Calculated properties

PBEsol predicts that monoclinic ordered Si0.5Ge0.375Sn0.125 (space group Cm, No. 8) (biaxial ε∥ = -3%, (001) plane) has a lowest optical phonon frequency at Γ (imaginary shown as negative) of -34.70 cm^-1. r2SCAN gives monoclinic Mg3Pd6Ag2Au (space group C2/m, No. 12) ((001) biaxial strain, ε∥ = +1.6%, ε⊥ = 0) a lowest optical phonon frequency at Γ (imaginary shown as negative) of 49.77 cm^-1.